Mo(321) surface step from MoO(acac)* to Mo(acac)* + O*, acac: acetylacetonate
functional: harmonic transition-state theory on r2SCAN+rVV10//rev-vdW-DF2
remark: the same calculation in rev-vdW-DF2 missed its lab check on barriers
log10 k_fwd (s⁻¹) at 200 °C: 2.5
log10 k_fwd (s⁻¹) at 300 °C: 4.3
log10 k_fwd (s⁻¹) at 400 °C: 5.6
log10 k_b (s⁻¹ per site, unit coverages) at 300 °C: 7.7

reaction AlH3(N(CH3)3)* → AlH3* + N(CH3)3* on Ru(0001) precovered with 3.1 Me-amd per nm², 1.59 nm² cell, Me-amd: N,N'-dimethylacetamidinate
functional: harmonic transition-state theory on rev-vdW-DF2
remark: this method missed its lab check on clean surfaces' barriers; the barrier may be too high, as the path starts above the reactants' lowest state; may be too fast, as any rise to the separated fragments isn't counted
log10 k_fwd (s⁻¹) at 200 °C: 5.9
log10 k_fwd (s⁻¹) at 300 °C: 7.2
log10 k_fwd (s⁻¹) at 400 °C: 8.2
base-10 logarithm of the reaction probability per incident gas molecule at 300 °C, if not blocked by the layer: 0.0

the reaction IrCp(CO)2* → IrCp(CO)* + CO* on Ir(111) precovered with 3.7 NH per nm², 1.61 nm² cell
functional: harmonic transition-state theory on RPBE//rev-vdW-DF2
remark: an adsorbate's ring lies on the surface, and has nearly left its metal; the layer has a lower arrangement that the search missed; the search may have missed a lower arrangement of the layer; may be too fast, as any rise to the separated fragments isn't counted
log10 k_fwd (s⁻¹) at 200 °C: 8.0
log10 k_fwd (s⁻¹) at 300 °C: 8.8
log10 k_fwd (s⁻¹) at 400 °C: 9.5

CH3CH(CH3)OH* decomposition to CH3CH(CH3)O* + H* over Rh(111) in the presence of coadsorbed ethylcyclopentadienyl (EtCp) at 1.9 nm⁻², 1.57 nm² cell
functional: harmonic transition-state theory on rev-vdW-DF2
remark: this method missed its lab check on clean surfaces' barriers; may be too fast, as any rise to the separated fragments isn't counted
log10 k_fwd (s⁻¹) at 200 °C: 7.7
log10 k_fwd (s⁻¹) at 300 °C: 8.6
log10 k_fwd (s⁻¹) at 400 °C: 9.1

Al(C2H5)F2* → Al(C2H5)F* + F* on the Al-terminated NiAl(100) surface
functional: harmonic transition-state theory on RPBE//rev-vdW-DF2
log10 k_fwd (s⁻¹) at 200 °C: 9.6
log10 k_fwd (s⁻¹) at 300 °C: 10.2
log10 k_fwd (s⁻¹) at 400 °C: 10.6
log10 k_b (s⁻¹ per site, unit coverages) at 300 °C: 8.9
common logarithm of the reaction probability per molecule striking the surface from the gas at 300 °C: 0.0